rev-vdW-DF2 gives cleavage of oxygen from surface-bound HCHO, with CH2 and O both staying adsorbed, on NiAl(100) terminated by aluminum (remark: this method missed its lab check) an E_TS − E_IS, with the adsorbed reactant as initial state of 0.71 eV and a TS energy vs. gas-phase reactant of -2.01 eV.

HISS predicts that a fluorine–vacancy defect pair (F_O–V_O) in alpha-quartz SiO2 (N↑ − N↓ equivalent to 1 μB at q = +2 and 0 μB at q = +1, higher-lying local minimum at q = +2) (remark: one charge is never the lowest (negative U); the pair isn't bound at some charges; such values missed their lab check) has an energy of the effective phonon mode at charge +2, 1D configuration coordinate for the +2/+1 transition of 23 meV, a reorganization energy in charge state +1, from the optimized geometry of charge state +2 of 3.12 eV, a Huang–Rhys factor for lattice relaxation after the charge-state change +2 → +1, evaluated in charge state +1 of 63, an energy of the effective phonon mode at charge +1, 1D configuration coordinate for the +2/+1 transition of 46 meV and a photoluminescence linewidth at 0 K for recombination of a conduction-band electron with the defect in charge state +2 of 0.80 eV.

DD-r2SCAN predicts that an aluminum–tantalum defect pair (Al_Hf–Ta_Hf) in ferroelectric orthorhombic HfO2 (lowest-energy configuration for each charge state) (remark: not checked against measurements) has a relaxation volume ΔV_rel of the 0 charge state of -6.5 Å3, a biaxial strain coefficient of the formation energy, (001) plane, tensile strain positive, charge state q = 0 of 111 meV/% and a strain derivative of the defect formation energy under uniaxial tension along [100], charge state 0 of -11 meV/%.

r2SCAN+rVV10 gives a palladium adatom on molybdenum (100) (remark: this method missed its lab check on barriers; the slab's magnetism may be an artefact) a lowest hopping diffusion barrier of 0.704 eV.